First-principles data

Compound  Case  Method  Remark  Result
amorphous SiO<sub>2</sub> surface with an OH density of 4.1 nm⁻²  reaction CH3O3S* + H2O → MeSO3H + OH* at a full inhibitor layer of methanesulfonic acid (bound by MeSO3H + OH* → CH3SO3* + H2O; 3.4 per nm²), 1.45 nm² cell, gas at 10 Pa  transition-state theory on ωB97M-V//r2SCAN+rVV10  r2SCAN+rVV10 missed its lab check on layers' densities and losses; one patch of a glass that a learned potential made; the loss may only thin the layer; the slab has a lower form  log10(r<sub>net</sub> / s⁻¹) per site at 150 °C, competing reactions neglected -4.6; log10(r<sub>net</sub> / s⁻¹) per site at 250 °C, competing reactions neglected -3.8; log10(r<sub>net</sub> / s⁻¹) per site at 350 °C, competing reactions neglected -3.2; log10(r<sub>net</sub> / s⁻¹) per site at 450 °C, competing reactions neglected -2.7
amorphous Si3N4 with 4.3 NH2 and 4.3 NH per nm²  reaction [C5H8O2]H* + RuO4 → [C5H8O2]ORuO2(OH)* at a full inhibitor layer of pivalic acid (bound by tBuCOOH + NH2* → C5H9O2* + NH3; 3.4 per nm²), less one molecule per cell,, 1.16 nm² cell, gas at 10 Pa  transition-state theory on HSE06-D3(BJ)//r2SCAN+rVV10  not checked against measurements; an unconfirmed saddle; its edge-sharing tetrahedra may be unusually reactive; one patch of a glass that a learned potential made; the slab has a lower form; with estimated vibrations  log10(r<sub>net</sub> / s⁻¹) per site at 150 °C, competing reactions neglected -5.0; log10(r<sub>net</sub> / s⁻¹) per site at 250 °C, competing reactions neglected -4.0; log10(r<sub>net</sub> / s⁻¹) per site at 350 °C, competing reactions neglected -3.3
amorphous Al<sub>2</sub>O<sub>3</sub> surface with an OH density of 7.2 nm⁻²  reaction O-[C3H9Si]* + MoO2Cl2 → O-MoO2Cl* + [C3H9Si]Cl at a full inhibitor layer of hexamethyldisilazane (bound by SiMe3(NHSiMe3) + H* → SiC3H9* + SiC3H11N; 2.7 per nm²), less one molecule per cell,, 1.11 nm² cell, gas at 10 Pa  transition-state theory on HSE06-D3(BJ)//r2SCAN+rVV10  not checked against measurements; one patch of a glass that a learned potential made; the slab has a lower form; with estimated vibrations  log10(r<sub>net</sub> / s⁻¹) per site at 250 °C, competing reactions neglected -3.3; log10(r<sub>net</sub> / s⁻¹) per site at 400 °C, competing reactions neglected -3.0; log10(r<sub>net</sub> / s⁻¹) per site at 550 °C, competing reactions neglected -2.7
bare (110) face of tungsten  reaction [C4H11O3P]* + Mo(CO)6 → [C4H11O3P]Mo(CO)5* + CO at a full inhibitor layer of butylphosphonic acid (bound by BuPO3H2 → PC4H10O3* + ½ H2; 5.4 per nm²), 1.48 nm² cell, gas at 10 Pa  transition-state theory on rev-vdW-DF2//r2SCAN+rVV10  not checked against measurements; from a constrained structure, not a true saddle; the final products' energy is unknown; with estimated vibrations  log10(r<sub>net</sub> / s⁻¹) per site at 150 °C, competing reactions neglected -64.0; log10(r<sub>net</sub> / s⁻¹) per site at 250 °C, competing reactions neglected -52.3; log10(r<sub>net</sub> / s⁻¹) per site at 350 °C, competing reactions neglected -44.3
bare TiN(100) slab  reaction [C6H6N]* + MoOF4 → F* + [C6H6N]MoOF3* at a full inhibitor layer of aniline (bound by aniline → C6H6N* + ½ H2; 4.5 per nm²), 1.78 nm² cell, gas at 10 Pa  transition-state theory on r2SCAN+rVV10  not checked against measurements; from a constrained structure, not a true saddle; in the adsorbed product the ligand only bridges to the surface; other bonds change too; the adsorbed precursor is ionized, so this holds only at about one per cell; the top may be a constrained point on the way into the layer; with estimated vibrations  log10(r<sub>net</sub> / s⁻¹) per site at 250 °C, competing reactions neglected -6.4; log10(r<sub>net</sub> / s⁻¹) per site at 400 °C, competing reactions neglected -5.0; log10(r<sub>net</sub> / s⁻¹) per site at 550 °C, competing reactions neglected -4.0
amorphous WO<sub>3</sub> with 4.1 OH/nm² (model of the native oxide on W)  reaction MoO2(acac)2 → MoO2(acac)* + acac* (MoO2(acac)2 = bis(acetylacetonato)dioxomolybdenum), 1.46 nm² cell, gas at 10 Pa  transition-state theory on ωB97M-V//r2SCAN+rVV10  r2SCAN+rVV10 missed its lab check on sticking probabilities; from a constrained structure, not a true saddle; one patch of a glass that a learned potential made; with estimated vibrations  log10(r<sub>net</sub> / s⁻¹) per site at 150 °C, competing reactions neglected -10.1; log10(r<sub>net</sub> / s⁻¹) per site at 250 °C, competing reactions neglected -8.8; log10(r<sub>net</sub> / s⁻¹) per site at 350 °C, competing reactions neglected -8.1; log10(r<sub>net</sub> / s⁻¹) per site at 450 °C, competing reactions neglected -7.6
bare (111) face of platinum  reaction Hf(NMe2)4 → C8H23HfN4* + H* (by C-H scission; Hf(NMe2)4 = tetrakis(dimethylamido)hafnium) at a full inhibitor layer of (dimethylamino)trimethylsilane (bound by SiMe3(NMe2) → SiC5H14N* + ½ H2; 1.8 per nm²), less one molecule per cell,, 1.67 nm² cell, gas at 10 Pa  transition-state theory on r2SCAN+rVV10  not checked against measurements; assumes that the H is carried off; with estimated vibrations  log10(r<sub>net</sub> / s⁻¹) per site at 150 °C, competing reactions neglected 3.6; log10(r<sub>net</sub> / s⁻¹) per site at 250 °C, competing reactions neglected 4.1; log10(r<sub>net</sub> / s⁻¹) per site at 350 °C, competing reactions neglected 4.0
amorphous-like RuO<sub>2</sub> layer on Ru(0001) with 3.8 surface OH per nm² (modelling Ru's native oxide)  reaction [C6H6N]* + HfCl4 → Cl* + [C6H6N]HfCl3 at a full inhibitor layer of aniline (bound by aniline + OH* → C6H6N* + H2O; 3.8 per nm²), 1.57 nm² cell, gas at 10 Pa  transition-state theory on optB88-vdW//r2SCAN+rVV10  not checked against measurements; from a constrained structure, not a true saddle; its electronic state is in doubt; one patch of a glass that a learned potential made; the products lie above the transition state; with estimated vibrations  log10(r<sub>net</sub> / s⁻¹) per site at 150 °C, competing reactions neglected -7.3; log10(r<sub>net</sub> / s⁻¹) per site at 250 °C, competing reactions neglected -6.2; log10(r<sub>net</sub> / s⁻¹) per site at 350 °C, competing reactions neglected -5.5
Cu<sub>2</sub>O(100) model of the Cu native oxide, with 5.6 bridging OH sites per nm²  reaction Ru(tmm)(CO)3 → Ru(tmm)(CO)2* + CO (Ru(tmm)(CO)3 = tricarbonyl(trimethylenemethane)ruthenium) at a full inhibitor layer of (dimethylamino)trimethylsilane (bound by SiMe3(NMe2) + H* → SiC3H9* + C2H7N; 2.8 per nm²), less one molecule per cell,, 1.43 nm² cell, gas at 10 Pa  transition-state theory on r2SCAN+rVV10  not checked against measurements; with estimated vibrations  log10(r<sub>net</sub> / s⁻¹) per site at 150 °C, competing reactions neglected -13.6; log10(r<sub>net</sub> / s⁻¹) per site at 250 °C, competing reactions neglected -11.4; log10(r<sub>net</sub> / s⁻¹) per site at 350 °C, competing reactions neglected -9.8
amorphous TiO2 with 4.1 OH per nm²  reaction SiMe3(NMe2) → SiC5H15N(H)* (in which the surface's O-H bond parts, with what it took from the surface in brackets; SiMe3(NMe2) = (dimethylamino)trimethylsilane), 1.46 nm² cell, gas at 10 Pa  transition-state theory on rev-vdW-DF2//r2SCAN+rVV10  this method missed its lab check on sticking probabilities; no saddle was found; one patch of a glass that a learned potential made; the product can fall back, so it assumes a further step that takes 1 s  log10(r<sub>net</sub> / s⁻¹) per site at 150 °C, competing reactions neglected 1.0; log10(r<sub>net</sub> / s⁻¹) per site at 250 °C, competing reactions neglected -2.0; log10(r<sub>net</sub> / s⁻¹) per site at 350 °C, competing reactions neglected -4.0; log10(r<sub>net</sub> / s⁻¹) per site at 450 °C, competing reactions neglected -5.5
amorphous HfO2 with 6.7 OH per nm²  reaction SiMe(NMe2)3 → SiMe(NMe2)2* + NMe2* (SiMe(NMe2)3 = tris(dimethylamino)(methyl)silane), 1.19 nm² cell, gas at 10 Pa  transition-state theory on HSE06-D3(BJ)//r2SCAN+rVV10  r2SCAN+rVV10 missed its lab check on sticking probabilities; one patch of a glass that a learned potential made; other bonds change too; the product can fall back, so it assumes a further step that takes 1 s; with estimated vibrations  log10(r<sub>net</sub> / s⁻¹) per site at 150 °C, competing reactions neglected -8.7; log10(r<sub>net</sub> / s⁻¹) per site at 250 °C, competing reactions neglected -8.0; log10(r<sub>net</sub> / s⁻¹) per site at 350 °C, competing reactions neglected -9.1; log10(r<sub>net</sub> / s⁻¹) per site at 450 °C, competing reactions neglected -10.3
bare (110) face of molybdenum  reaction Hf(NMe2)4 → Hf(NMe2)3* + NMe2* (Hf(NMe2)4 = tetrakis(dimethylamido)hafnium) at a full inhibitor layer of acetylacetone (enol) (bound by Hacac → C5H7O2* + ½ H2; 3.3 per nm²), 1.54 nm² cell, gas at 10 Pa  transition-state theory on optB88-vdW//r2SCAN+rVV10  not checked against measurements; from a constrained structure, not a true saddle; the final products' energy is unknown; the inhibitors move aside, over an unknown barrier; with estimated vibrations  log10(r<sub>net</sub> / s⁻¹) per site at 150 °C, competing reactions neglected -55.5; log10(r<sub>net</sub> / s⁻¹) per site at 250 °C, competing reactions neglected -46.1; log10(r<sub>net</sub> / s⁻¹) per site at 350 °C, competing reactions neglected -39.7